Calculated properties

At the HSE06 level, Ni on the In site in InAl₃As₄ (space group P-43m) (chemically ordered alloy, elemental reservoirs (Δμ_i = 0 for all species)) (remark: a hybrid suits this metal reservoir poorly; not checked against measurements) shows a formation energy with Fermi level in mid gap of 0.93 eV, a most stable charge with Fermi level in mid gap of -1 e, a formation energy with Fermi level at valence band top (charge 0) of 1.60 eV, a formation energy with Fermi level at valence band top (charge -1) of 2.01 eV and a formation energy with Fermi level at valence band top (charge -2) of 3.71 eV. According to HSE06, interstitial Au in rutile GeO2 (space group P42/mnm) (with the pure elements as reservoirs) (remark: a lower state may be missing; not checked against measurements) has a formation energy with Fermi level in mid gap of 8.13 eV, a most stable charge with Fermi level in mid gap of 2 e, a formation energy with Fermi level at valence band top (charge +4) of 2.49 eV, a formation energy with Fermi level at valence band top (charge +3) of 3.17 eV, a formation energy with Fermi level at valence band top (charge +2) of 4.36 eV and a formation energy with Fermi level at valence band top (charge +1) of 6.47 eV. At the rev-vdW-DF2 with HSE06 band edges level, Li on the Pb site in galena (PbS) (space group Fm-3m) (using elemental reference phases for the atomic chemical potentials) (remark: not checked against measurements) shows a formation energy with Fermi level in mid gap of -1.07 eV and a most stable charge with Fermi level in mid gap of -1 e. According to rev-vdW-DF2 with HSE06 band edges, Ru on the Si site in zircon (ZrSiO₄) (using elemental reference phases for the atomic chemical potentials) (remark: not checked against measurements) has a formation energy with Fermi level in mid gap of 8.72 eV and a most stable charge with Fermi level in mid gap of 0.00 e. At the r2SCAN with HSE06 band edges level, Pd in an interstitial position in CuAu-ordered GaAlAs₂ (chemically ordered alloy, elemental reservoirs (Δμ_i = 0 for all species)) (remark: a lower state may be missing; not checked against measurements) shows a formation energy with Fermi level in mid gap of 1.09 eV and a most stable charge with Fermi level in mid gap of 0.00 e. According to HSE06, Ni on the Sc site in cubic Sc₂O₃ (space group Ia-3) (site 8a, first shell 6 × O at 2.12 Å on average, μ_i = μ_i(elemental)) (remark: a hybrid suits this metal reservoir poorly; not checked against measurements) has a formation energy with Fermi level in mid gap of 6.27 eV, a most stable charge with Fermi level in mid gap of -1 e, a formation energy with Fermi level at valence band top (charge +3) of 6.01 eV, a formation energy with Fermi level at valence band top (charge +1) of 6.39 eV, a formation energy with Fermi level at valence band top (charge 0) of 7.62 eV and a formation energy with Fermi level at valence band top (charge -1) of 9.13 eV. At the rev-vdW-DF2 with HSE06 band edges level, vanadium (V, which isn't a vacancy) on Cu's site in Cu2O (space group Pn-3m) (with the pure elements as reservoirs) (remark: not checked against measurements) shows a formation energy with Fermi level in mid gap of 0.14 eV and a most stable charge with Fermi level in mid gap of 1 e. At the r2SCAN with HSE06 band edges level, interstitial Co in InAl3P4 (space group P-43m) (an ordered alloy, with the pure elements as reservoirs) (remark: a lower state may be missing; not checked against measurements) shows a formation energy with Fermi level in mid gap of 1.52 eV and a most stable charge with Fermi level in mid gap of 1 e. According to rev-vdW-DF2 with HSE06 band edges, B on Zn's site in Zn4SeS3 (space group P-43m) (an ordered alloy, with the pure elements as reservoirs) (remark: not checked against measurements) has a formation energy with Fermi level in mid gap of 1.95 eV and a most stable charge with Fermi level in mid gap of 1 e. According to HSE06, Si in an interstitial position in HfZrO₄ (space group P-1) (chemically ordered alloy, elemental reservoirs (Δμ_i = 0 for all species)) (remark: a lower state may be missing; not checked against measurements) has a formation energy with Fermi level in mid gap of 0.24 eV. At the HSE06 level, Ge on the P site in GaAl₃P₄ (space group P-43m) (chemically ordered alloy, elemental reservoirs (Δμ_i = 0 for all species)) (remark: not checked against measurements) shows a formation energy with Fermi level in mid gap of 2.24 eV, a most stable charge with Fermi level in mid gap of -1 e, a formation energy with Fermi level at valence band top (charge +1) of 2.43 eV, a formation energy with Fermi level at valence band top (charge 0) of 2.66 eV and a formation energy with Fermi level at valence band top (charge -1) of 3.39 eV. According to HSE06, W in an interstitial position in ferroelectric LiTaO₃ (using elemental reference phases for the atomic chemical potentials) (remark: a lower state may be missing; an unsure finite-size correction; the guest may have taken a host atom's site; a hybrid suits this metal reservoir poorly; not checked against measurements) has a formation energy with Fermi level in mid gap of -1.77 eV. According to r2SCAN with HSE06 band edges, Au on the Ga site in luzonite-type Ga₃AlAs₄ (chemically ordered alloy, elemental reservoirs (Δμ_i = 0 for all species)) (remark: not checked against measurements) has a formation energy with Fermi level in mid gap of 2.24 eV and a most stable charge with Fermi level in mid gap of -1 e. According to rev-vdW-DF2 with HSE06 band edges, Sr on the Ce site in ceria (CeO₂) (using elemental reference phases for the atomic chemical potentials) (remark: not checked against measurements) has a formation energy with Fermi level in mid gap of 4.57 eV and a most stable charge with Fermi level in mid gap of -2 e. At the r2SCAN with HSE06 band edges level, H on the Se site in MgZn₃Se₄ (space group P-43m) (chemically ordered alloy, elemental reservoirs (Δμ_i = 0 for all species)) (remark: not checked against measurements) shows a formation energy with Fermi level in mid gap of 2.82 eV and a most stable charge with Fermi level in mid gap of 1 e. According to r2SCAN with HSE06 band edges, Mn on the Sr site in Aurivillius-phase SrBi₂Ta₂O₉ (space group Cmc2₁) (using elemental reference phases for the atomic chemical potentials) (remark: not checked against measurements) has a formation energy with Fermi level in mid gap of 4.07 eV and a most stable charge with Fermi level in mid gap of 0.00 e. According to r2SCAN with HSE06 band edges, Zr on the Al site in normal spinel MgAl₂O₄ (using elemental reference phases for the atomic chemical potentials) (remark: not checked against measurements) has a formation energy with Fermi level in mid gap of 0.32 eV and a most stable charge with Fermi level in mid gap of 1 e. According to HSE06, Bi on the Sb site in orthorhombic Sb₂Se₃ (Wyckoff position 4c, 6-fold coordinated by Se, mean distance 2.95 Å, elemental reservoirs) (remark: not checked against measurements) has a formation energy with Fermi level in mid gap of -0.27 eV, a most stable charge with Fermi level in mid gap of 0.00 e, a formation energy with Fermi level at valence band top (charge +2) of -0.59 eV and a formation energy with Fermi level at valence band top (charge 0) of -0.27 eV. At the r2SCAN with HSE06 band edges level, Br on the F site in orthorhombic YF₃ (4c lattice site, coordination shell of 3 yttrium and 8 fluorine atoms, mean distance 2.63 Å, atoms exchanged with pure elemental reservoirs) (remark: not checked against measurements) shows a formation energy with Fermi level in mid gap of 5.32 eV and a most stable charge with Fermi level in mid gap of 0.00 e. At the rev-vdW-DF2 with HSE06 band edges level, Re on Sn's site in Zn2SnO4 (space group P4122) (with the pure elements as reservoirs) (remark: not checked against measurements) shows a formation energy with Fermi level in mid gap of 0.09 eV and a most stable charge with Fermi level in mid gap of 2 e. According to HSE06, In on the Ge site in Ge₄SeS₃ (space group P-1) (ordered alloy, Wyckoff site 2i with 3 S neighbors at an average distance of 2.44 Å, chemical potentials of the pure elements) (remark: not checked against measurements) has a formation energy with Fermi level in mid gap of -0.28 eV, a most stable charge with Fermi level in mid gap of -1 e, a formation energy with Fermi level at valence band top (charge +1) of -0.57 eV, a formation energy with Fermi level at valence band top (charge 0) of -0.09 eV and a formation energy with Fermi level at valence band top (charge -1) of 0.54 eV. At the HSE06 level, Pd on Al's site in ScAl7N8 (space group Cm) (an ordered alloy, on the 2a site with 4 N neighbours at a mean 1.91 Å, with the pure elements as reservoirs) (remark: a hybrid suits this metal reservoir poorly; not checked against measurements) shows a formation energy with Fermi level in mid gap of 6.48 eV, a most stable charge with Fermi level in mid gap of -1 e, a formation energy with Fermi level at valence band top (charge +2) of 5.14 eV, a formation energy with Fermi level at valence band top (charge +1) of 5.65 eV, a formation energy with Fermi level at valence band top (charge 0) of 7.00 eV and a formation energy with Fermi level at valence band top (charge -1) of 9.15 eV. At the r2SCAN with HSE06 band edges level, P on the N site in Al₇BN₈ (space group Cm) (ordered alloy, Wyckoff position 2a, neighbors: 1 B + 3 Al, mean distance 1.83 Å, elemental reservoirs) (remark: not checked against measurements) shows a formation energy with Fermi level in mid gap of 4.14 eV and a most stable charge with Fermi level in mid gap of 0.00 e. According to rev-vdW-DF2 with HSE06 band edges, Ag on Mg's site in MgZnSe2 (space group P-4m2) (an ordered alloy, with the pure elements as reservoirs) (remark: not checked against measurements) has a formation energy with Fermi level in mid gap of 2.96 eV and a most stable charge with Fermi level in mid gap of -1 e. At the r2SCAN+rVV10 with HSE06 band edges level, B on the As site in Al₂SbAs (space group P-4m2) (chemically ordered alloy, elemental reservoirs (Δμ_i = 0 for all species)) (remark: not checked against measurements) shows a formation energy with Fermi level in mid gap of 3.29 eV and a most stable charge with Fermi level in mid gap of -2 e. At the HSE06 level, vanadium (V, which isn't a vacancy) on Pb's site in Pb2ZrTiO6 (space group R3m) (on the 3a site with 9 O neighbours at a mean 2.77 Å, with the pure elements as reservoirs) (remark: a hybrid suits this metal reservoir poorly; not checked against measurements) shows a formation energy with Fermi level in mid gap of -2.05 eV, a most stable charge with Fermi level in mid gap of 1 e, a formation energy with Fermi level at valence band top (charge +3) of -7.69 eV, a formation energy with Fermi level at valence band top (charge +1) of -4.01 eV, a formation energy with Fermi level at valence band top (charge 0) of -1.56 eV and a formation energy with Fermi level at valence band top (charge -1) of 1.58 eV. According to HSE06, Pd in an interstitial position in rhombohedral LaAlO₃ (space group R-3c) (using elemental reference phases for the atomic chemical potentials) (remark: a lower state may be missing; a hybrid suits this metal reservoir poorly; not checked against measurements) has a formation energy with Fermi level in mid gap of 6.52 eV, a most stable charge with Fermi level in mid gap of 1 e, a formation energy with Fermi level at valence band top (charge +2) of 1.05 eV, a formation energy with Fermi level at valence band top (charge +1) of 3.78 eV and a formation energy with Fermi level at valence band top (charge 0) of 7.27 eV. According to rev-vdW-DF2 with HSE06 band edges, Rh on Ti's site in tetragonal PbTiO3 (space group P4mm) (with the pure elements as reservoirs) (remark: not checked against measurements) has a formation energy with Fermi level in mid gap of 7.66 eV and a most stable charge with Fermi level in mid gap of -1 e. At the HSE06 level, As on Zn's site in MgZn7Se8 (space group F-43m) (an ordered alloy, on the 4b site with 4 Se neighbours at a mean 2.47 Å, with the pure elements as reservoirs) (remark: not checked against measurements) shows a formation energy with Fermi level in mid gap of 3.07 eV, a most stable charge with Fermi level in mid gap of 1 e, a formation energy with Fermi level at valence band top (charge +2) of 1.63 eV, a formation energy with Fermi level at valence band top (charge +1) of 1.82 eV, a formation energy with Fermi level at valence band top (charge 0) of 3.61 eV and a formation energy with Fermi level at valence band top (charge -1) of 5.79 eV. According to HSE06, K on the Ga site in Ga₃AlP₄ (space group P-43m) (chemically ordered alloy, elemental reservoirs (Δμ_i = 0 for all species)) (remark: not checked against measurements) has a formation energy with Fermi level in mid gap of 4.34 eV, a most stable charge with Fermi level in mid gap of -1 e, a formation energy with Fermi level at valence band top (charge +1) of 4.39 eV, a formation energy with Fermi level at valence band top (charge 0) of 4.65 eV, a formation energy with Fermi level at valence band top (charge -1) of 5.48 eV and a formation energy with Fermi level at valence band top (charge -2) of 6.66 eV. According to r2SCAN with HSE06 band edges, Nb on the Zn site in ZnSe (using elemental reference phases for the atomic chemical potentials) (remark: not checked against measurements) has a formation energy with Fermi level in mid gap of 1.48 eV and a most stable charge with Fermi level in mid gap of 1 e. At the rev-vdW-DF2 with HSE06 band edges level, Pt in an interstitial position in B20 RuSi (using elemental reference phases for the atomic chemical potentials) (remark: an unsure finite-size correction; a lower state may be missing; not checked against measurements) shows a formation energy with Fermi level in mid gap of 5.29 eV and a most stable charge with Fermi level in mid gap of 0.00 e.